Formula & Symmetry & Case & Theory & Workfunction [eV] \\
\hline
tetragonal Ba8La(100) & I4/mmm, no. 139 & 12.6 Å film & r2SCAN+SOC & 2.36 \\
Sc3Pt2Ag3 & P-62m & (10-10) surface, 18.8 Å film & r2SCAN meta-GGA & 3.67 \\
tetragonal Sc5CoAg4(110) & P4/mmm, no. 123 & 6.9 Å film & r2SCAN meta-GGA & 3.54 \\
ScFeAl2 & P4/mmm & (110) surface, 4.1 Å film & r2SCAN meta-GGA & 3.69 \\